According to revPBE, fcc Ti(110) surface (14.3 Å thick) (remark: doubtful: it includes the strain energy of another functional's geometry) has an E_surf of 1.76 J/m2. Experiment gives Ti (P63/mmc) a mean surface energy of 1.7 J/m². At the PET-MAD-S 1.6 (machine-learned potential) level, IrPdGe(100) surface [#129] (7.8 Å thick) shows an E_surf of 1.57 J/m2. According to GGA-PBEsol, InNbSi2 [R3m] has a lattice parameter a of 3.444 Å, a lattice parameter c of 21.64 Å, a density of 5.913 g/cm3, an avg. NN distance r_NN of 2.544 Å and a shortest interatomic distance d_min of 2.357 Å. At the PBE+D3(BJ) level, a two-dimensional crystal of CuSnO2 [#99] (4-layer) (remark: doubtful) shows a cleavage energy of 0.39 J/m2. According to GGA-PBEsol, Cu3AgCl4 [#215] has a volume per atom of 20.2 Å³/atom. At the GGA-PBEsol level, a two-dimensional crystal of MgCdI3Cl shows an avg. NN distance r_NN of 2.788 Å, a vertical height h between the lowest and highest atoms of 3.518 Å, a lattice parameter a of 8.032 Å, a b lattice parameter of 14.23 Å, an average distance d_avg from Cl to the 3 nearest atoms of 2.641 Å and an average distance d_avg from I to the 3 nearest atoms of 2.928 Å. At the MACE-MPA-0 (machine-learned potential) level, a neutral gallium-on-indium antisite defect (Ga_In) (site 1 of 4) in In4GaAs4Sb [#8] (30-atom supercell, elemental reference states) shows a formation energy E_f of -0.06 eV. According to GGA-PBEsol, a neutral Cl-on-Pt antisite in Cs2PtCl3F3 [Fmm2] (36-atom cell) has a total spin moment per cell of 1 μ_B. According to LDA, TiMoS3Se [P3m1] (remark: doubtful) has a mean density of states in a window of roughly ±0.4 eV centred on E_F of 0.270 states/eV per atom. At the vdW-DF-cx level, TaNbN2(11-20) surface [#187] (5.8 Å thick) shows a vacuum work function of 3.88 eV. At the AM05 level, CaZn2Sb2 [#164] shows a mean density of states in a window of roughly ±0.4 eV centred on E_F of 0.040 states/eV per atom. At the PET-OMat-S+D3(BJ) (machine-learned potential) level, In2ScAlN4 [#10] shows a B_0 of 199 GPa.